First-principles data

Crystal  Symmetry  System  measured  Method  Remark  Calculated bandgap [eV]
rhombohedral CsErS₂  R3̄m  -  -  HISS  -  3.35
RhPdAs  -  (10-10) film, about 11 Å thick (on the ordered crystal's own axes), with Ni for the outermost Pd  -  SOGGA  -  0.00
trigonal Sr₅Ta₃SbO₁₅  P3m1  -  -  HSE06  -  4.17
InGeBr3  R-3  (10-11) surface, 12.2 Å film  -  HSEsol  -  2.33
orthorhombic Pb₂SnS₃  Imm2  -  -  r2SCAN  -  0.36
triclinic Cs₄Se₂Te₃S  P1  -  -  HSEsol  -  1.34
orthorhombic magnesium orthogermanate  Pbam  -  Mg2GeO4 (spinel, Fd-3m): optical gap = 5.1 eV (film, spectroscopic ellipsometry)  LAK  -  4.61
monoclinic Cs₄Li₃AgTi₂Te₈  C2  -  -  vdW-DF-C09  -  1.26
Ta₄VMo  -  film, in (110) orientation,, about 9 Å thick, with Ti for the outermost V  -  HSE06  -  0.00
tetragonal PdNi₄  I4/mmm  -  -  HSE06  -  0.00
SrPd5Bi2  Immm  (001) surface, 5.7 Å film  -  optB86b-vdW  -  0.00
monoclinic PbCdSn₂Se₂S₂  C2/m  -  -  CAM-B3LYP  -  2.98
monoclinic AgZnGaTe₃  Cm  (010) slab, 10.8 Å film  -  HSE06  -  2.06
β-SrHN  -  (010) slab, 3.9 Å film  -  HSE06  -  2.21
YAuO2  P63/mmc  (10-10) surface, 15.3 Å film  -  LDA  -  2.67
Ag3BiO4  P-43n  -  -  HSE06  -  0.00
TiRu4Ge3  I4/mmm  (100) surface, 6.4 Å film  -  PBEsol  -  0.00
Nb2W  I4/mmm  (001) surface, 19.4 Å film  -  LDA  -  0.00
trigonal Li₂RuBr₆  P3̄1m  two-dimensional structure, 2 layers  -  HSE06+D3(BJ)  doubtful  1.36
V2MoNi  P4/mmm  -  -  r2SCAN+rVV10  -  0.00
rhombohedral Ti₇Cr₆  R3̄m  (101̄1) slab, 4.1 Å film  -  LDA  -  0.00
CaZnGe  P-6m2  (11-20) surface, 6.3 Å film  -  r2SCAN  -  0.00
tetragonal Sr₄Ag  I4/m  (001) slab, 8.1 Å film  -  HSE03  -  0.00
orthorhombic NbNi₄  Imma  -  -  PBEsol  -  0.00
rhombohedral La₃ZnN  R3̄c  -  -  r2SCAN  -  0.00
Mn₃Ga  -  film, in (101̄0) orientation,, about 9 Å thick  -  HSE06  not the ground state  0.00
monoclinic Ba₃SrHf₂Se₈  Pm  -  -  HSE06  -  2.96
MgCo3Al2  P4/mmm  (110) surface, 4.0 Å film  -  PBEsol+DMFT  -  0.00
Rh2O3(II)-type gallium oxide  -  (010) slab, 5.0 Å film  bulk Ga2O3 (β, C2/m): optical gap = 4.55 eV (single crystal, (010) face, UV transmission)  HSE06  -  2.92
cryolite-type sodium hexafluoroscandate  -  (001) slab, 4.1 Å film  -  PBEsol  -  5.91
VWAl  P3m1  -  -  MS0  -  0.00
rhombohedral Ti₇Co₆  R3̄m  (101̄1) slab, 8.3 Å film  -  r2SCAN  -  0.00